Simulation summary

LaScO3 (P3m1)
functional: DFT-r2SCAN
hole mass (harmonic mean over directions): 1.984 m_e

thortveitite-type magnesium pyroarsenate (C2/m), uniaxially strained by +1.6% along [100], zero transverse strain
functional: DFT-PBEsol
lowest optical phonon at the zone centre (negative if imaginary): -82.63 cm⁻¹
mean electronic relative permittivity: 3.248
long-wavelength refractive index (mean over directions): 1.802

monoclinic TiPt2CoSi4 (Pm), uniaxially strained by +1.5% along [010], zero transverse strain
functional: MACE-MPA-0 (machine-learned potential)
energy relative to the unstrained cell: 1.808 meV/atom
uniaxial stress, positive in tension: 2.624 GPa

SnSeTe, 2D sheet
functional: MACE-MPA-0 (machine-learned potential)
remark: without LO-TO splitting
top optical phonon: 193 cm-1

monoclinic LaAlTa2O8 (C2), +1% (100) biaxial strain
functional: DFT-r2SCAN
remark: doubtful
hole mass (harmonic mean over directions): 2.813 m_e

YAlGa2N4 (R3m)
functional: optB88-vdW
mean electron mass: 0.33 m_e

RuIrCo2 (C2/m)
functional: DFT-r2SCAN
remark: doubtful: it includes the strain energy of another functional's geometry
energy of formation: 0.12 eV/atom

cubic MnPtNi6 (Fm-3m), uniaxially strained by +2.25% along [001]
functional: PET-OMat-S (machine-learned potential)
volume: 11.8 Å³/atom

cubic PtMn3 (Pm-3m), cell parameters taken from PtNi3
functional: DFT-PBEsol
bulk modulus: 283 GPa

NaSH (Pbcm)
functional: DFT-PBEsol
volume: 16.4 Å³/atom

rhombohedral InFe3O6 (R3), +1.5% (0001) biaxial strain
functional: DFT-PBEsol
strain normal to the (0001) plane: -1.515 %

orthorhombic LaYAl2O6 (Imm2)
functional: PBE0@PBE
theoretical band gap: 6.80 eV